With r²SCAN molecular dynamics, we obtain for one impact of a neutral 25 eV Ar atom on β-Si₃N₄(0001) carrying 6.0 NH₂ and 6.0 NH per nm² and 5.3 nm⁻² of added HCl (incident along the normal, on a line that passes 1.56 Å from Cl 2.5 Å above the top and 0.60 Å from H 0.7 Å above the top, slab at 0 K, depths below the host's highest atom, negative above it) (remark: one trajectory, not a mean) a depth z of the projectile 426.2 fs into the simulation of -5.20 Å.
With LC-ωPBE-D3(BJ)/SMD//B3LYP-D4, we obtain for the attack of HF(aq) that breaks the Si–N bond of SiF₃-N(SiH₃)₂ (a cluster representing silicon nitride) (4 additional explicit waters, etchant concentration 1 mol/L, associative mechanism, alternative to the lowest-energy path located) (remark: this method missed its lab check; ωB97M-V's Si-N barriers are far below those from measured etch rates) a Gibbs energy of activation at 25 °C taken as the largest increase from the reactants or any preceding minimum of 38.7 kJ/mol.
With RPBE on rescaled r²SCAN geometries, we obtain for an unsupported (110) film with a thickness of 2.9 nm, made of cubic Mo (Im3̄m, no. 229) (13-atomic-layer slab, ordered F adsorption on the top side at a coverage of 7.1 × 10¹⁴ atoms/cm², conduction along [001] at 300 K) (remark: not checked against measurements) a ballistic Landauer conductance per width of 39.0 G₀/nm, a ballistic electrical conductance divided by cross-section area of 1.04 ×10¹⁵ S/m², a ballistic conductance per area normalized to the bulk value of 0.831, a conductivity relative to bulk at the same constant relaxation time of 0.691 and a ballistic conductance relative to the clean film along the same crystal direction of 0.813.
Calculations on the reaction Ni* + NH3(g) → Ni(NH3)* at a top Ni atom (originally bonded to 5 F) on NiF₂(110) slab (periodic surface cell, 1.20 nm² in area) with HSE06-D3(BJ)//r²SCAN+rVV10 (remark: not checked against measurements) yield an energy of reaction for ligand uptake of -1.70 eV.
With r²SCAN on r²SCAN+rVV10 geometries, we obtain for a Cl atom (bonded to 3 Ru of the surface; one of 2 alike) of reacted WCl6 (split into Cl4W (on O and Ru) and 2 × Cl (on Ru)) on Ru(0001), with a quarter layer of O in hcp hollows (2×2) (coverage 0.99 per nm²) (remark: other products may be lower) a ground-state Bader charge of Cl of -0.41 e, a Cl Bader charge (core-hole state, incl. hole charge) of 0.01 e, a ΔN_Bader of the adsorbate (core-hole state minus ground state, overestimates charge transfer) of 0.65 and a range (max − min) of Cl 2p3/2 shifts over like atoms in the initial-state approximation of 0.16 eV.
Calculations on Ca-alloyed RP Sr₄Ti₃O₁₀ (2 Sr → Ca per 2 f.u.) (lowest arrangement found, stress-free, space group Pc, the ideal Ruddlesden-Popper cell's axes a ≤ b) with DFT (LDA) (remark: not checked against measurements; the Ruddlesden-Popper cell can't hold tilts that may lower it; includes local shifts around the defects) yield an avg. Ti polar shift ∥ a of 0.028 Å, an average polar displacement of Ti along b of 0.028 Å and a mean Ti polar displacement along the c axis of 0.005 Å.
Calculations on the gas-phase dissociation BCl₂(Me-amd) → BCl₂ + Me-amd (Me-amd: N,N'-dimethylacetamidinato) with CCSD(T)//ωB97X-D3(BJ) (remark: not checked against measurements) yield a dissociation energy at 0 K of 5.35 eV.
Calculations on a Ga atom (bonded to 5 O at 1.85 to 2.10 Å) (the lower in coupling of 2 such) in amorphous Ga₂O₃ (non-defective cell, melt-quench realization 7) with DFT (r2SCAN) (remark: such values missed their lab check; a learned potential made the glass) yield a ⁷¹Ga C_Q of -16.1 MHz and an EFG asymmetry parameter η of 0.49.